Computed values

O vacancy with added H near the interface of amorphous Al2O3 on β-Ga2O3(-201), 1.1 Å into the β-Ga2O3 from interface 1 | HISS (remark: one site in one model; the passivant doesn't stay bonded at the defect; its depth differs with its charge; the same calculation in HSE06 missed its lab check) | transition level above valence band of β-Ga2O3 (+3/+1) 2.98 eV